DFT (r2SCAN) gives Na diffusion by exchange with a vacancy in Nb<sub>2</sub>N (P-31m, #162) (occupying the Nb lattice site, associated with a missing Nb atom) a q<sub>Bader</sub>(Na) at the transition state of 0.77 e, a magnetic moment of Na at the transition state of 0 μ_B, a transition-state relaxation volume of -0.3 Å³ and a minimum Na-N distance at the transition state of 2.25 Å.
DFT (r2SCAN) gives an added Na atom in MoN (Pnma, #62) (on a Mo site, having kicked out the Mo atom) a Na Bader charge of 0.80 e, a local magnetic moment on Na of 0 μ_B, a V<sub>rel</sub> of 21.6 Å³, a minimum Na-N distance of 2.10 Å and a minimum Na-Mo distance of 2.32 Å.